Simulation summary

With ωB97M-V/SMD//B3LYP-D4, we obtain for the first transition state in the aqueous cleavage of the Si-P bond of SiH2(OH)-PH2 (a cluster model of phosphorus-doped silicon) by water (3 further explicit waters, in pure water, associative path; at this point: Si-O forms and 3 H transfers) a WBI(Si–P_leaving) of 0.86, a net atomic charge of the silicon centre from intrinsic atomic orbitals of 1.06 e, an IAO partial charge of the leaving phosphorus atom of -0.23 e and a Wiberg bond index (WBI) for the incipient Si–O bond of 0.49.
With DD-r2SCAN, we obtain for the (C_O + F_O) complex in hafnium dioxide (HfO2) in Pca2_1 (charge-state-specific ground-state geometry) (remark: not checked against measurements) a lowest principal value of the force dipole tensor at defect charge q = +1, Fermi level at the top of the valence band (positive when it dilates the crystal) of 3.2 eV, a middle eigenvalue of the elastic dipole tensor, charge state +1, E_F at the valence band maximum (positive for lattice expansion) of 11.1 eV and a most positive principal value of the elastic dipole tensor for charge state +1, Fermi level pinned at the VBM (positive for an expansive defect) of 15.9 eV.